First-principles data

Q: What does r2SCAN+rVV10 give for InBa3KAs2Te2 (P2/m, monoclinic)?
A: The theoretical density is 4.81 g/cm3, the formation energy with respect to competing phases is 58 meV atom⁻¹ and the cohesion energy is 3.75 eV per atom.